Simulation summary

3-atom W nanocluster on the clean (10-10) face of wurtzite-type ZnO by r²SCAN+rVV10 (remark: this method missed its lab check; reactions weren't searched for, so a lower one may exist) -> energy of the configuration with broken surface bonds relative to the lowest-energy intact one -3.26 eV